First-principles data

formula, symmetry, system, method, surface energy [J/m²]
Be₅O₅H, "Cm, monoclinic", (010) slab, r²SCAN, 0.74
InGaSe₃, "Cm, monoclinic", (110) slab, r2SCAN+rVV10, 0.49